Formula; System; Theory; Transition level ε(0/-1) measured from the VBM [eV]; Pressure coefficient of ε(0/-1) − E_V [meV/GPa]; Pressure derivative of the (0/-1) level depth below the conduction-band minimum [meV/GPa]
cubic diamond (C); Sn-Mg pair (Sn_C–Mg_C), ground-state structure at each charge state q; HSE; 4.86; 10; -4